Calculated properties

Formula	Symmetry	Case	Functional	Average distance from each atom to its closest neighbor [Å]	Geometric slab thickness excluding atomic radii [Å]	Shortest interatomic distance [Å]
rhombohedral CuPt2Co	R3m	(11-20) surface plane, film thickness 6.7 Å	r2SCAN	2.484	5.330	2.322